DFT results

Co2ZnAl [P4/mmm]
functional: r2SCAN
nearest neighbours (Co–Al): 2.45 Å
nearest neighbours (Co–Zn): 2.48 Å

Fe6Si5 [C2/m]
functional: r2SCAN
nearest neighbours (Fe–Fe): 2.28 Å
nearest neighbours (Fe–Si): 2.31 Å

V2WOs [Fm-3m]
functional: r2SCAN
nearest neighbours (V–Os): 2.62 Å
nearest neighbours (V–W): 2.62 Å

CaMnSn [P4/nmm]
functional: r2SCAN
nearest neighbours (Mn–Sn): 2.81 Å
nearest neighbours (Ca–Sn): 3.27 Å

IrPtSn2 [Pmma]
functional: r2SCAN
nearest neighbours (Ir–Sn): 2.68 Å
nearest neighbours (Pt–Sn): 2.75 Å

YMg4Pt15 [P4/mmm]
functional: r2SCAN
nearest neighbours (Mg–Pt): 2.77 Å
nearest neighbours (Pt–Pt): 2.77 Å
nearest neighbours (Y–Pt): 2.81 Å

Cs2KLaBr6 [P21/c]
functional: r2SCAN+rVV10
nearest neighbours (La–Br): 2.92 Å
nearest neighbours (K–Br): 3.15 Å
nearest neighbours (Cs–Br): 3.60 Å

Ba2Mn2S5 [P4/mmm]
functional: r2SCAN
nearest neighbours (Mn–S): 2.31 Å
nearest neighbours (Ba–S): 3.20 Å

Nb14WGe [Cmmm]
functional: r2SCAN
nearest neighbours (Nb–W): 2.79 Å
nearest neighbours (Nb–Ge): 2.82 Å
nearest neighbours (Nb–Nb): 2.82 Å

Al(SeO3)2·2H2O [P21/c]
functional: r2SCAN+rVV10
nearest neighbours (H–O): 0.99 Å
nearest neighbours (Se–O): 1.68 Å
nearest neighbours (Al–O): 1.87 Å

Fe8Sn2B3 [Pmmn]
functional: r2SCAN
nearest neighbours (B–B): 1.78 Å
nearest neighbours (Fe–B): 2.10 Å
nearest neighbours (Fe–Sn): 2.70 Å

MgV4O10 [P-1]
functional: r2SCAN+U
nearest neighbours (V–O): 1.62 Å
nearest neighbours (Mg–O): 2.06 Å

LiAgS [Fddd]
functional: r2SCAN
nearest neighbours (Ag–S): 2.38 Å
nearest neighbours (Li–S): 2.49 Å

Sr2Rh12Ge7 [P-6]
functional: r2SCAN
nearest neighbours (Rh–Ge): 2.36 Å
nearest neighbours (Sr–Ge): 3.15 Å

TlCdMnCl5 [C2/c]
functional: r2SCAN+U+rVV10
nearest neighbours (Mn–Cl): 2.36 Å
nearest neighbours (Cd–Cl): 2.52 Å
nearest neighbours (Tl–Cl): 3.11 Å

C6H6AgNO3S [P21/c]
functional: r2SCAN+rVV10
nearest neighbours (N–H): 1.02 Å
nearest neighbours (C–H): 1.08 Å
nearest neighbours (C–C): 1.38 Å
nearest neighbours (O–S): 1.47 Å
nearest neighbours (Ag–N): 2.23 Å

Ag6ZnSb [P4/mmm]
functional: r2SCAN
nearest neighbours (Ag–Ag): 2.81 Å
nearest neighbours (Ag–Zn): 2.88 Å
nearest neighbours (Ag–Sb): 2.93 Å

CuSbTeO6 [P-31c]
functional: r2SCAN
nearest neighbours (Te–O): 1.96 Å
nearest neighbours (Sb–O): 2.01 Å
nearest neighbours (Cu–O): 2.26 Å

Cu2Fe2Br7 [C2/c]
functional: r2SCAN+U+rVV10
nearest neighbours (Cu–Br): 2.39 Å
nearest neighbours (Fe–Br): 2.41 Å

Na5InO4 [Pmmn]
functional: r2SCAN
nearest neighbours (In–O): 2.07 Å
nearest neighbours (Na–O): 2.29 Å

LaRhSbO6 [P312]
functional: r2SCAN
nearest neighbours (Sb–O): 1.99 Å
nearest neighbours (Rh–O): 2.00 Å
nearest neighbours (La–O): 2.45 Å

Li5Sn2 [R-3m]
functional: r2SCAN
nearest neighbours (Li–Sn): 2.76 Å
nearest neighbours (Li–Li): 2.78 Å

K2CeYO4 [P2/m]
functional: r2SCAN+U
nearest neighbours (Y–O): 2.31 Å
nearest neighbours (Ce–O): 2.40 Å
nearest neighbours (K–O): 2.78 Å

NbMoSn4 [I4/mcm]
functional: r2SCAN
nearest neighbours (Nb–Mo): 2.81 Å
nearest neighbours (Mo–Sn): 2.90 Å

Cr2P [Pnma]
functional: r2SCAN
nearest neighbours (Cr–P): 2.29 Å

ZnCm2Po2O6(SO4)2 [P-1]
functional: r2SCAN
nearest neighbours (S–O): 1.48 Å
nearest neighbours (Po–O): 2.00 Å
nearest neighbours (Zn–O): 2.01 Å
nearest neighbours (Cm–O): 2.29 Å

LiH2SeI [Pmma]
functional: r2SCAN+rVV10
nearest neighbours (H–Se): 1.48 Å
nearest neighbours (Li–Se): 2.74 Å
nearest neighbours (H–I): 2.77 Å

PdRhVS4 [Imma]
functional: r2SCAN
nearest neighbours (Pd–S): 2.31 Å
nearest neighbours (Rh–S): 2.38 Å
nearest neighbours (V–S): 2.39 Å

NiZn4 [I4/m]
functional: r2SCAN
nearest neighbours (Zn–Zn): 2.58 Å
nearest neighbours (Ni–Zn): 2.59 Å

Ca2CrNbO6 [I4/m]
functional: r2SCAN+U
nearest neighbours (Cr–O): 1.96 Å
nearest neighbours (Nb–O): 1.97 Å
nearest neighbours (Ca–O): 2.44 Å

AgMn(PO4)2 [P-1]
functional: r2SCAN+U
nearest neighbours (P–O): 1.53 Å
nearest neighbours (Mn–O): 1.87 Å
nearest neighbours (Ag–O): 2.05 Å

BaPd2P3 [P21/c]
functional: r2SCAN
nearest neighbours (P–P): 2.19 Å
nearest neighbours (Pd–P): 2.31 Å
nearest neighbours (Ba–P): 3.17 Å